Computed values

NaLiLaScTe4 in P2/m was studied in r2SCAN, where its mean distance from Li to its 6 nearest neighbours equals 3.049 Å and its mean distance from Na to its 6 nearest neighbours equals 3.263 Å.
Within r2SCAN, LiRb5O6 in Imm2 is found to have a mean distance from Li to its 6 nearest neighbours of 2.385 Å.